DFT results

DFT-r2SCAN run on ordered Ga0.25Al0.75P in P-43m, substitutional Au impurity at the Ga site, an ordered alloy finished: distance from the Au atom to its nearest neighbour, P (charge -1) = 2.44 Å, displacement of the Au atom from the lattice site (charge -1) = 0.01 Å, distance from the Au atom to its nearest neighbour, P (charge -2) = 2.44 Å, displacement of the Au atom from the lattice site (charge -2) = 0.01 Å